LuCrB4 [Cmmm, no. 65] / PET-OMat-S (machine-learned potential) / heat of formation: -0.69 eV atom⁻¹
LiLaNiSi [F-43m] / HSE06 / heat of formation: -0.46 eV atom⁻¹
TaW2Co [Fm-3m, no. 225] / r2SCAN (remark: not the ground state) / heat of formation: 0.26 eV atom⁻¹
Ti2O3 [Ia-3, no. 206] / vdW-DF-C09 / heat of formation: -3.16 eV atom⁻¹; vs experiment: Ti2O3 (R-3c): formation enthalpy -1570 kJ/mol (298 K)
Sc2Fe4SiGeC2 [Amm2, no. 38] / r2SCAN / heat of formation: -0.31 eV atom⁻¹
NiAgIr3 [Cm, no. 8] / rev-vdW-DF2 (remark: doubtful: it includes the strain energy of another functional's geometry) / heat of formation: 0.22 eV atom⁻¹
Cr3FeS4 [I-42m, no. 121] / MACE-MPA-0 (machine-learned potential) / heat of formation: -0.37 eV atom⁻¹
SrAuO2 [P4/mmm] / PBEsol / heat of formation: -1.51 eV atom⁻¹
Pt3TeS3Se2 [P3m1] / RPA@r2SCAN / heat of formation: -0.39 eV atom⁻¹
MoPt3 [Pmmn] / r2SCAN / heat of formation: -0.30 eV atom⁻¹
Li8Hg [I4/mmm, no. 139] / PBEsol / heat of formation: -0.14 eV atom⁻¹
HfZr2S5Te [P1], P1 order with 56% unlike pairs / PET-OMat-S+D3(BJ) (machine-learned potential) / heat of formation: -1.53 eV atom⁻¹
Pb2Hf7O16 [R-3, no. 148] / SCAN (remark: doubtful: it includes the strain energy of another functional's geometry) / heat of formation: -3.46 eV atom⁻¹
Sn3Zn2SeTe4 [R3m, no. 160] / HSE06 (remark: doubtful: it includes the strain energy of another functional's geometry) / heat of formation: -0.28 eV atom⁻¹
Mg3Cu4In [I4/mmm, no. 139] / PET-OMat-S (machine-learned potential) / heat of formation: -0.09 eV atom⁻¹
Ga6N3P2As [Pmm2, no. 25] / MACE-MPA-0 (machine-learned potential) / heat of formation: -0.25 eV atom⁻¹